Simulation summary

BEEF-vdW predicts that an Au_W center in orthorhombic Ba2WO5 (Pnma) (1-in-4 replacement) (remark: doubtful: it includes the strain energy of another functional's geometry) has a substitution energy of 11.1 eV.
PET-OMat-S (machine-learned potential) predicts that tetragonal CoNi5 (P4/mmm) has a formation energy of 0.0 eV per atom.